When a film, in (010) orientation, of TiSi (about 7 Å thick, with Al for the outermost Si) is calculated with AM05, the calculated band gap is 0.00 eV.